Hf2GeN4 (space group Fd-3m, cubic) | r²SCAN | density: 9.48 g/cm³ | cohesive energy: 6.29 eV/atom | states at Fermi level: 0.077 per eV per atom
PdSc4Ge3O14 (space group R-3m, rhombohedral) | r²SCAN | density: 5.36 g/cm³ | energy above competing phases: 5 meV/atom | cohesive energy: 5.84 eV/atom
LiYS2 (space group R-3m, rhombohedral) | r2SCAN+rVV10 | density: 3.30 g/cm³ | energy above competing phases: -51 meV/atom | cohesive energy: 5.17 eV/atom
MoReO6 (space group Fm-3m) | r²SCAN | density: 5.88 g/cm³ | energy above competing phases: 24 meV/atom | cohesive energy: 5.67 eV/atom | states at Fermi level: 0.16 per eV per atom
AuTa14C7S14 (space group R-3) | r²SCAN | density: 8.23 g/cm³ | energy above competing phases: 36 meV/atom | cohesive energy: 6.83 eV/atom | states at Fermi level: 0.29 per eV per atom
TiCu2Si2 (space group I4/mmm, tetragonal) | r²SCAN | density: 5.71 g/cm³ | energy above competing phases: 67 meV/atom | cohesive energy: 4.66 eV/atom | states at Fermi level: 0.22 per eV per atom
Mo3O8 (space group P21/m) | r2SCAN+U | density: 4.50 g/cm³ | energy above competing phases: 38 meV/atom
Co3Au2Al4 (space group I4/mmm, tetragonal) | r²SCAN | density: 9.55 g/cm³ | energy above competing phases: 26 meV/atom | cohesive energy: 4.37 eV/atom | states at Fermi level: 0.26 per eV per atom
Mn2ThU7N16 (space group P4mm) | r²SCAN | density: 11.55 g/cm³ | energy above competing phases: 45 meV/atom | cohesive energy: 6.36 eV/atom | states at Fermi level: 0.40 per eV per atom
Tl2SnO3 (space group Cmcm, orthorhombic) | r²SCAN | density: 8.61 g/cm³ | energy above competing phases: 149 meV/atom | cohesive energy: 3.80 eV/atom
AcVO4 (space group Cmcm, orthorhombic), spin-unpolarized | r²SCAN | density: 5.83 g/cm³ | cohesive energy: 6.52 eV/atom
ZnBeTe2 (space group I-42d, tetragonal) | r²SCAN | density: 5.37 g/cm³ | energy above competing phases: 7 meV/atom | cohesive energy: 2.96 eV/atom
Rb8Hg2In5VTe16 (space group P-42m, tetragonal) | r2SCAN+rVV10 | density: 5.48 g/cm³ | energy above competing phases: 38 meV/atom | cohesive energy: 2.87 eV/atom
Li12Mg3Hf2Zr7N18 (space group C2/m, monoclinic) | r²SCAN | density: 5.32 g/cm³ | energy above competing phases: 8 meV/atom | cohesive energy: 5.28 eV/atom
La2Po2O (space group Ibam, orthorhombic) | r²SCAN | density: 7.85 g/cm³ | energy above competing phases: 58 meV/atom | cohesive energy: 5.34 eV/atom
HfAl8C7 (space group R-3m) | r²SCAN | density: 4.29 g/cm³ | energy above competing phases: 7 meV/atom | cohesive energy: 5.85 eV/atom | states at Fermi level: 0.09 per eV per atom
LiTi3O4 (space group I4/mmm, tetragonal) | r²SCAN | density: 4.85 g/cm³ | energy above competing phases: 98 meV/atom | cohesive energy: 6.11 eV/atom | states at Fermi level: 0.36 per eV per atom
Ru3Zn2Al2 (space group I4/mmm, tetragonal) | r²SCAN | density: 8.63 g/cm³ | cohesive energy: 4.53 eV/atom | states at Fermi level: 0.705 per eV per atom
strontium peroxide (SrO2) (space group I4/mmm, tetragonal) | r²SCAN | density: 4.76 g/cm³ | cohesive energy: 4.58 eV/atom [measured: density = 4.78 g/cm³ (tetragonal, 298 K)]
NaInP2S6 (space group R3, rhombohedral) | r2SCAN+rVV10 | density: 2.94 g/cm³ | energy above competing phases: -11 meV/atom | cohesive energy: 3.59 eV/atom
Zr3TeO8 (space group P21/c, monoclinic) | r²SCAN | density: 5.86 g/cm³ | energy above competing phases: 22 meV/atom | cohesive energy: 6.56 eV/atom
CaHgMo2O8 (space group P21/c, monoclinic) | r2SCAN+rVV10 | density: 5.98 g/cm³ | energy above competing phases: 36 meV/atom | cohesive energy: 5.29 eV/atom
ScNi2Al (space group Fm-3m) | r²SCAN | density: 5.81 g/cm³ | energy above competing phases: -2 meV/atom | cohesive energy: 4.84 eV/atom | states at Fermi level: 0.54 per eV per atom
Ti6TlB11 (space group P-6m2, hexagonal) | r²SCAN | density: 5.88 g/cm³ | energy above competing phases: 28 meV/atom | cohesive energy: 6.46 eV/atom | states at Fermi level: 0.22 per eV per atom